Q: What does DFT (LDA) give for Hg2SSe (R-3m)?
A: The lowest optical phonon frequency at Γ (imaginary shown as negative) is -66.58 cm-1.

Task: estimate the DFT-PBE result for Sn3Se2Te (P-3m1) (+1.5% biaxial strain in the (0001) plane).
Answer: lowest optical phonon frequency at Γ (imaginary shown as negative) -56.14 cm-1

Q: What does DFT-PBEsol give for HgZnSe2 (P3m1)?
A: The lowest optical phonon frequency at Γ (imaginary shown as negative) is 28.44 cm-1.

Q: What does MACE-MPA-0 (machine-learned potential) give for BaMgPt6O8 (Pm-3)?
A: The lowest optical phonon frequency at Γ (imaginary shown as negative) is 112.4 cm-1.

Q: What does PET-OMAD-S+D3(BJ) (machine-learned potential) give for In3GaSe3S (P3m1) (+1.6% biaxial strain in the (0001) plane)?
A: The lowest optical phonon frequency at Γ (imaginary shown as negative) is 22.91 cm-1.

Task: estimate the DFT-PBE result for Al4P2AsSb (R3m).
Answer: lowest optical phonon frequency at Γ (imaginary shown as negative) 50.84 cm-1

Q: What does Stillinger-Weber (force field) give for CdHgSe2 (P3m1) (-1.5% biaxial strain in the (11-20) plane)?
A: The lowest optical phonon frequency at Γ (imaginary shown as negative) is 58.58 cm-1.

Q: What does PET-OMat-S (machine-learned potential) give for Hf2RuN3 (I4/mmm)?
A: The lowest optical phonon frequency at Γ (imaginary shown as negative) is 63.07 cm-1.